Computed values

Task: estimate the DFT (r2SCAN) result for Mg9Se8I2 (space group P-3m1).
Answer: optical dielectric constant 5.35, frequency of the lowest Γ-point optical mode 15 cm⁻¹, highest phonon frequency at Γ with the non-analytical term correction 370 cm⁻¹ and minimum principal static dielectric constant εs,min 9.96